compound	space group	system	method	remark	result
Mg$_{15}$Sb	P$\bar{6}$m2, hexagonal	Ar$_{i}^{0}$ center, 48-atom supercell	r²SCAN	-	largest shift of a host atom 0.621 Å
LaB2C	R-3m	Sc substituting for La (3-fold site), 1 in 6	HSE06	-	density of states within about 0.4 eV of the Fermi level 0.210 states/eV per atom
HfZr$_{3}$Cr$_{2}$Mn$_{6}$	R3m, rhombohedral	-	PBEsol+DMFT	-	largest lasting moment of a d shell in the paramagnet 0.761 μB; largest instantaneous moment of a d shell 2.169 μB; mass enhancement of the quasiparticles 1.700
La$_{3}$PdAl$_{3}$Si$_{2}$	P31m, trigonal	Al$_{Si}^{0}$ center, 27-atom cell, chemical potentials of the pure elements	HSE06	doubtful: it includes the strain energy of another functional's geometry	defect formation energy 0.62 eV
Y$_{4}$Rh$_{3}$Pd	P4/mmm, tetragonal	V$_{Pd}^{0}$ center, 32-atom cell, chemical potentials of the pure elements	HSE06	doubtful: it includes the strain energy of another functional's geometry	defect formation energy 1.96 eV
MgLaRu	P31m, trigonal	V$_{Ru}^{0}$ center (next to 6 La and 3 Mg), 27-atom supercell	HSE06	-	density of states within about 0.4 eV of the Fermi level 0.445 states/eV per atom
BaLa$_{2}$Pt	R$\bar{3}$m, rhombohedral	H$_{i}^{0}$ center, 28-atom cell, chemical potentials of the pure elements	MACE-MPA-0 (machine-learned potential)	-	defect formation energy -0.74 eV
PuRu(110) surface	Pm$\bar{3}$m, cubic	7.0-Å-thick slab	WC	doubtful: it includes the strain energy of another functional's geometry	surface energy 1.31 J/m2
TaCu$_{2}$(11$\bar{2}$0) surface	P6/mmm, hexagonal	8.4-Å-thick slab	HSE06	-	work function 4.97 eV
Al5Sb3Te3	Pm	Br substituting for Te (2-fold site), 1 in 9	r²SCAN+rVV10	doubtful	substitution energy 0.01 eV
CaTlBr$_{3}$	-	Na$_{Ca}$ center in a sheet, substituted fraction x = 1/6	HSE06	doubtful	electron affinity 5.65 eV
HgAl$_{3}$GaSb$_{4}$Te	Pm, monoclinic	-	r²SCAN	-	volume 30.4 Å³/atom